Computed values

DFT-HSE06 run on AlInN2 (space group #8) finished: calculated bandgap energy = 2.34 eV; vs observed: Al0.5In0.5N (alloy, wurtzite, P63mc): optical gap = 2.56 eV (film, sputtered on sapphire, degenerate n-type 10^20-10^21 cm-3, Burstein-Moss shifted)
TASK run on Al2PSb (space group I-42d) finished: calculated bandgap energy = 2.00 eV
DFT-HSE06 run on CoNi3Si8 (space group Pm-3m), -2.25% uniaxial strain along [110], other dimensions held finished: calculated bandgap energy = 0.00 eV
HISS run on La2Zn2GeSn (space group #187) finished: calculated bandgap energy = 0.00 eV
LDA (VWN) run on AsSCl (space group P63mc) finished: calculated bandgap energy = 1.30 eV
evGW0@r²SCAN run on InKC2O6 (space group #148), +0.8% biaxial strain in the (0001) plane finished: calculated bandgap energy = 6.85 eV
HISS run on Au5Y (space group #189) finished: calculated bandgap energy = 0.00 eV
DFT-r2SCAN run on HfBe (space group #63) finished: calculated bandgap energy = 0.00 eV
DFT-PBEsol run on stannite ZnCu2SiS4 finished: calculated bandgap energy = 1.23 eV; vs observed: ZnCu2SiS4 (β): optical gap = 3.2 eV (powder, approximate, absorption edge of α/β mixture, diffuse reflectance)
DFT (LDA) run on RuWNbC3 (space group #38) finished: calculated bandgap energy = 0.00 eV
DD-RSH-CAM run on BeSr2N2 (space group #139) finished: calculated bandgap energy = 2.36 eV
DFT-PBEsol run on VPdGa (space group P-62m) finished: calculated bandgap energy = 0.00 eV
DFT-HSE06 run on PdNiV4 (space group #65) finished: calculated bandgap energy = 0.00 eV
DFT-HSE06 run on Li2BaSnO4 (space group I-42m), on the lattice of Li2BaGeO4 finished: calculated bandgap energy = 4.41 eV
B3LYP+SOC run on In2Ge2O7 (space group #12), on the lattice of Y2Ge2O7 finished: calculated bandgap energy = 3.31 eV; vs observed: unstrained In2Ge2O7 (C2/m): band gap = 4.43 eV
DFT-HSE06 run on Ti3Pb2O8 (space group #12), +1% biaxial strain in the (010) plane finished: calculated bandgap energy = 2.96 eV
HISS run on Sn3In5Au2 (space group #1) finished: calculated bandgap energy = 0.00 eV
HISS run on AlNiRuMg (space group #216) finished: calculated bandgap energy = 0.00 eV
LAK run on W2ZrS5Se (space group #8), +0.75% biaxial strain in the (001) plane finished: calculated bandgap energy = 0.00 eV
DFT-HSE06 run on InAl2P3 (space group I-4m2), at 6 GPa finished: calculated bandgap energy = 2.14 eV
HSEsol run on SnZnCdSe4 (space group #82), +2% biaxial strain in the (001) plane, other dimensions held finished: calculated bandgap energy = 1.63 eV
PBEsol+U+SOC run on FeSbO4 (space group #65) finished: calculated bandgap energy = 1.19 eV
HSE12s+SOC run on PtRuMoW (space group #47) finished: calculated bandgap energy = 0.00 eV
rVV10 run on Tl3InH4S4 (space group P1) finished: calculated bandgap energy = 0.57 eV
DFT-PBEsol run on SnNi (space group #198) finished: calculated bandgap energy = 0.00 eV
DFT-r2SCAN run on PtSrGe3 (space group #107), +3.6% uniaxial strain along [001] finished: calculated bandgap energy = 0.00 eV; vs observed: unstrained PtSrGe3 (BaNiSn3 type, I4mm): band gap = 0 eV (a metal, no gap)
B3PW91 run on K2HfTeO6 (space group Fm-3m), +2.4% uniaxial strain along [001] finished: calculated bandgap energy = 4.28 eV
SCAN run on cubic CaSiO3 perovskite (space group #221) finished: calculated bandgap energy = 4.78 eV
DFT-HSE06 run on ilmenite-type ZnGeO3 (space group #148) finished: calculated bandgap energy = 4.45 eV
HSE12 run on Cs3AuF6 (space group P-1), at 4 GPa finished: calculated bandgap energy = 4.05 eV
HISS run on Th2NBiO (space group #156) finished: calculated bandgap energy = 0.00 eV
PBEsol0+SOC run on AgCa2LiI6 (space group #146) finished: calculated bandgap energy = 4.58 eV